{"compound": "the reaction cyclo[CH2CH2CH2CH2CH2]* → cyclo[CH2CH2CH2CH2CH]* + H* on Si-terminated NbSi2(10-12)", "method": "RPBE//rev-vdW-DF2", "transition-state energy referenced to the vapour-phase reactant [eV]": 1.77}
{"compound": "surface reaction CH3OH_ads → CH3O_ads + H_ads on Rh(111) with 6.0 × 10¹⁴ cm⁻² of preadsorbed CO", "system": "surface cell area 1.01 nm²", "method": "RPBE//rev-vdW-DF2", "remark": "any barrier to entering the layer is left out", "transition-state energy referenced to the vapour-phase reactant [eV]": 0.94}
{"compound": "reaction MoH2Cp2* → MoH2(cyclo[CCHCHCHCH])(Cp)* + H* on Si-terminated tetragonal MoSi2(112) precovered with 15.7 Si per nm²", "system": "surface cell area 1.65 nm²", "method": "RPBE//rev-vdW-DF2", "remark": "the barrier may be far too high, as the path may not begin at the reactant's lowest pose; the surface itself rearranges; the layer rearranges into a lower form than its reference; the search may have missed a lower arrangement of the layer; the layer is metastable", "transition-state energy referenced to the vapour-phase reactant [eV]": 1.76}
{"compound": "the reaction MoCp(CO)2(NO)* → MoCp(CO)2* + NO* on Mo(110) precovered with 11.4 H per nm²", "system": "1.75 nm² cell", "method": "rev-vdW-DF2", "remark": "this method missed its lab check on clean surfaces' barriers; only an estimate, as no saddle converged", "transition-state energy referenced to the vapour-phase reactant [eV]": -4.69, "change in transition-state energy from the clean surface, with both energies relative to the gas [eV]": 0.94}
{"compound": "reaction Ru(EtCp)(dmpd)* → Ru(EtCp)* + dmpd* on Ru(0001) precovered with 0.6 dmpd per nm²", "system": "1.59 nm² cell, dmpd: 2,4-dimethylpentadienyl", "method": "RPBE//rev-vdW-DF2", "remark": "the path may rise further; any barrier to entering the layer is left out; only an estimate, as no saddle converged; further bonds break past the saddle", "transition-state energy referenced to the vapour-phase reactant [eV]": 2.27}
{"compound": "surface dissociation step CH3CH2CH3* + * → CH3CH2CH2* + H* on Co/Si-terminated CoSi(100)", "method": "RPBE//rev-vdW-DF2", "transition-state energy referenced to the vapour-phase reactant [eV]": 1.02}
{"compound": "SiCl3N(C(CH3)(NCH(CH3)2))(CH(CH3)2)* → iPr-amd* + SiCl3* on the Ni/Si-terminated NiSi(111) surface", "system": "iPr-amd: N,N'-diisopropylacetamidinate", "method": "r²SCAN+rVV10//rev-vdW-DF2", "remark": "the same calculation in rev-vdW-DF2 missed its lab check; only an estimate, as no saddle converged", "transition-state energy referenced to the vapour-phase reactant [eV]": -0.01}
{"compound": "reaction HCl* → Cl* + H* on Si-terminated C54-TiSi2(111) precovered with 10.3 Cl per nm²", "system": "surface cell area 1.36 nm²", "method": "rev-vdW-DF2", "remark": "this method missed its lab check on clean surfaces' barriers; the layer has a lower arrangement that the search missed; the surface itself rearranges; counts from the reactant's rearranged layer; may include a further rebuilding of the surface; the saddle is mainly another motion than the bond's breaking", "transition-state energy referenced to the vapour-phase reactant [eV]": 0.50, "change in transition-state energy from the clean surface, with both energies relative to the gas [eV]": 0.64}
{"compound": "the reaction BH2N(C(CH3)(NCH3))(CH3)* → Me-amd* + BH2* on Ir(111)", "system": "Me-amd: N,N'-dimethylacetamidinate", "method": "RPBE//rev-vdW-DF2", "remark": "only an estimate, as no saddle converged; further bonds break past the saddle", "transition-state energy referenced to the vapour-phase reactant [eV]": -0.27}
{"compound": "the reaction ScCl3* → ScCl2* + Cl* on Al/Sc-terminated Al3Sc(111) precovered with 16.4 Al per nm²", "system": "1.16 nm² cell", "method": "r²SCAN+rVV10//rev-vdW-DF2", "remark": "the same calculation in rev-vdW-DF2 missed its lab check on clean surfaces' barriers; the barrier may be too high, as the path starts above the reactants' lowest state; the surface itself rearranges; the layer rearranges into a lower form than its reference", "transition-state energy referenced to the vapour-phase reactant [eV]": -1.70, "change in transition-state energy from the clean surface, with both energies relative to the gas [eV]": 0.69}
{"compound": "reaction AlH3(N(CH3)3)* → AlH2(N(CH3)3)* + H* on Al/Ni-terminated NiAl(110) precovered with 22.4 Ni per nm²", "system": "surface cell area 0.94 nm²", "method": "rev-vdW-DF2", "remark": "this method missed its lab check on clean surfaces' barriers", "transition-state energy referenced to the vapour-phase reactant [eV]": -3.09, "change in transition-state energy from the clean surface, with both energies relative to the gas [eV]": -1.24}
{"compound": "the reaction Ti(N(CH3)2)4* → Ti(CH3NCH2)(N(CH3)2)3* + H* on Si-terminated TiSi(210) (axes b < c < a)", "method": "RPBE//rev-vdW-DF2", "transition-state energy referenced to the vapour-phase reactant [eV]": 1.40}
{"compound": "SiH3OC(CH3)(CHC(CH3)(O))_ads → acac_ads + SiH3_ads on PtSi(011) (Si termination, b < a < c)", "system": "acac: acetylacetonate", "method": "rev-vdW-DF2", "remark": "this method missed its lab check; the saddle is mainly another motion than the bond's breaking", "transition-state energy referenced to the vapour-phase reactant [eV]": -1.38}
{"compound": "the reaction Al(CH3CH(CH2)CH3)I2* → AlI2* + CH3CH(CH2)CH3* on Al-terminated Al3Ti(110)", "method": "r²SCAN+rVV10//rev-vdW-DF2", "remark": "the same calculation in rev-vdW-DF2 missed its lab check", "transition-state energy referenced to the vapour-phase reactant [eV]": -1.81}
{"compound": "reaction HBr* → Br* + H* on Si-terminated ZrSi2(021) (axes c < a < b)", "method": "RPBE//rev-vdW-DF2", "remark": "the saddle is mainly another motion than the bond's breaking", "transition-state energy referenced to the vapour-phase reactant [eV]": 0.22}